Simulation summary

## Pt8Sn (I4/mmm), (110) surface, 11.8 Å film
r2SCAN+D3(BJ)+SOC results
remark: doubtful: it includes the strain energy of another functional's geometry
surface energy γ: 2.55 J/m^2

## V$_6$Mo$_2$Mn (C2/m, No. 12), (001) surface plane, slab thickness = 18.9 Å
MS1 results
remark: doubtful: it includes the strain energy of another functional's geometry
surface energy γ: 3.24 J/m^2

## SrAg$_2$InGa (Imm2, No. 44), (010) surface plane, slab thickness = 4.5 Å
rMS-RPBEl results
remark: doubtful: it includes the strain energy of another functional's geometry
surface energy γ: 0.71 J/m^2

## CrAs$_2$ (C2/m, No. 12), (100) surface plane, slab thickness = 3.8 Å
rev-vdW-DF2+SOC results
remark: doubtful: it includes the strain energy of another functional's geometry
surface energy γ: 1.04 J/m^2

## C40 NbSi$_2$, (0001) surface plane, slab thickness = 6.6 Å
DFT-LDA results
remark: doubtful: it includes the strain energy of another functional's geometry
surface energy γ: 2.60 J/m^2

## HfPt8 (I4/mmm), (100) surface, 16.8 Å film
vdW-DF2 results
remark: doubtful: it includes the strain energy of another functional's geometry
surface energy γ: 1.41 J/m^2

## PbSnSe2 (R-3m), (11-20) surface, 8.5 Å film
DFT (r2SCAN) results
surface energy γ: 0.22 J/m^2

## VMo4Ge3 (I4/mcm), (101) surface, 10.9 Å film
DFT (r2SCAN) results
surface energy γ: 1.93 J/m^2

## SrCoSeO$_6$ (P312, No. 149), (11-20) surface plane, slab thickness = 9.7 Å
MACE-MPA-0 (machine-learned potential) results
surface energy γ: 0.70 J/m^2

## Mg$_2$Rh$_2$Al (P4/mbm, No. 127), (100) surface plane, slab thickness = 12.6 Å
r2SCAN+rVV10 results
remark: doubtful: it includes the strain energy of another functional's geometry
surface energy γ: 2.11 J/m^2

## Ti$_3$NSe (Cmcm, No. 63), (110) surface plane, slab thickness = 12.2 Å
SevenNet-0 (machine-learned potential) results
surface energy γ: 1.55 J/m^2

## Ca4AgCuN2 (Amm2), (110) surface, 5.7 Å film
r2SCAN+SOC results
remark: doubtful: it includes the strain energy of another functional's geometry
surface energy γ: 0.99 J/m^2

## Pd6AuZn2 (Fmmm), (010) surface, 10.9 Å film
HSEsol results
remark: doubtful: it includes the strain energy of another functional's geometry
surface energy γ: 1.69 J/m^2

## Ga5Ge (Cmmm), (010) surface, 11.9 Å film
DFT (PBEsol) results
surface energy γ: 0.65 J/m^2

## Y2Rh2Zn (Immm), (010) surface, 5.8 Å film
r2SCAN+D3(BJ) results
surface energy γ: 1.74 J/m^2

## Ni$_5$Cu$_4$ (I4/mmm, No. 139), (001) surface plane, slab thickness = 3.5 Å
DFT (r2SCAN) results
remark: doubtful
surface energy γ: 2.12 J/m^2

## PtNi2CuAl4 (P4mm), (110) surface, 8.2 Å film
r2SCAN+rVV10 results
surface energy γ: 1.65 J/m^2

## CaAs$_2$ (Pnma, No. 62), (010) surface plane, slab thickness = 7.6 Å
DFT (PBEsol) results
surface energy γ: 0.60 J/m^2

## CrSi (P4/nmm, No. 129), (101) surface plane, slab thickness = 10.3 Å
hybrid DFT (HSE06) results
remark: doubtful: it includes the strain energy of another functional's geometry
surface energy γ: 3.02 J/m^2

## HfPd$_5$In$_4$ (P4/mmm, No. 123), (101) surface plane, slab thickness = 9.7 Å
DFT (r2SCAN) results
surface energy γ: 1.40 J/m^2

## Ni7In3 (C2/m), (010) surface, 7.6 Å film
BLYP results
remark: doubtful: it includes the strain energy of another functional's geometry
surface energy γ: 1.00 J/m^2

## Pb$_4$CdS$_5$ (Immm, No. 71), (100) surface plane, slab thickness = 6.1 Å
vdW-DF2 results
remark: doubtful: it includes the strain energy of another functional's geometry
surface energy γ: 0.56 J/m^2

## stannite Ag$_2$CdGeSe$_4$, (100) surface plane, slab thickness = 14.7 Å
PET-OMAD-S (machine-learned potential) results
surface energy γ: 0.50 J/m^2

## Ag$_9$Cu (Pmmm, No. 47), (110) surface plane, slab thickness = 4.6 Å
HSE12s results
remark: doubtful: it includes the strain energy of another functional's geometry
surface energy γ: 0.76 J/m^2

## Ba$_2$MnO$_4$ (I4/mmm, No. 139), (100) surface plane, slab thickness = 9.8 Å
HSE03 results
remark: not the ground state; doubtful: it includes the strain energy of another functional's geometry
surface energy γ: 0.97 J/m^2

## Zr$_2$W$_2$C$_3$ (R-3m, No. 166), (11-20) surface plane, slab thickness = 6.3 Å
hybrid DFT (HSE06) results
remark: doubtful: it includes the strain energy of another functional's geometry
surface energy γ: 3.29 J/m^2

## MnFeGe (Pmmn, No. 59), (010) surface plane, slab thickness = 5.7 Å
DFT-LDA results
remark: doubtful: it includes the strain energy of another functional's geometry
surface energy γ: 2.51 J/m^2

## Cd$_5$SSe$_3$Te (R3m, No. 160), (11-20) surface plane, slab thickness = 6.5 Å
r2SCAN+SOC results
remark: doubtful: it includes the strain energy of another functional's geometry
surface energy γ: 0.36 J/m^2

## Fe (P6/mmm, No. 191), (10-10) surface plane, slab thickness = 7.8 Å
SCAN+rVV10 results
remark: doubtful: it includes the strain energy of another functional's geometry
surface energy γ: 1.65 J/m^2
measured: Fe (δ, Im-3m): mean surface energy 1.91 J/m² (at melting point, in argon, zero creep)

## YAu$_4$Zn$_3$ (R-3m, No. 166), (10-10) surface plane, slab thickness = 6.4 Å
hybrid DFT (HSE06) results
remark: doubtful: it includes the strain energy of another functional's geometry
surface energy γ: 1.01 J/m^2

## Ni (R-3m, No. 166), (0001) surface plane, slab thickness = 12.0 Å
EAM (force field) results
surface energy γ: 1.43 J/m^2
measured: Ni (fcc, Fm-3m): mean surface energy 1.8 J/m²

## VMo$_2$ (Cmcm, No. 63), (010) surface plane, slab thickness = 13.0 Å
DFT (r2SCAN) results
surface energy γ: 3.09 J/m^2